DFT results

When TaSTe (R3m) is calculated with LDA (VWN), the density of states within about 0.2 eV of the Fermi energy is 0.728 states/eV per atom and the Fermi-surface average of v<sub>F</sub> is 3.917 10⁵ m/s.